Calculated properties

r²SCAN+rVV10 run on In₃SbSe₂ in I4/mmm finished: bulk modulus = 60 GPa
DFT (r2SCAN) run on Ba₃Y₄O₉ in R3̄c finished: bulk modulus = 114 GPa